Computed values

- Ba3FeSbO7 in I4mm, #107: DFT (r2SCAN) bulk modulus 100 GPa
- Sr3Zr2O7 in I4/mmm: DFT (r2SCAN) bulk modulus 140 GPa